Calculated properties

- rhombohedral InBiTeSe<sub>2</sub> (R3m, no. 160): r2SCAN+rVV10 net moment 0.00 μB per atom
- tetragonal Sn<sub>2</sub>Cs<sub>3</sub>I<sub>2</sub>Cl<sub>5</sub> (I4/mmm, no. 139): r2SCAN+rVV10 net moment 0.00 μB per atom
- monoclinic NbTeCl<sub>3</sub> (C2, no. 5): r2SCAN+rVV10 net moment 0.00 μB per atom
- KAgV2O6 (C2/c): r2SCAN+rVV10 computed band gap 2.16 eV
- cubic ZrHf<sub>3</sub>N<sub>4</sub> (Pm-3m, no. 221): r²SCAN energy of formation -1.92 eV per atom
- hexagonal CuYTe<sub>2</sub> (P6<sub>3</sub>mc, no. 186): HSE06+D3 energy of formation -1.08 eV per atom
- RbTlBr2 (Fm-3m): r2SCAN+rVV10 computed least direct gap 4.21 eV
- Zr2RuPd (Fm-3m): r²SCAN volume 17.9 Å³ per atom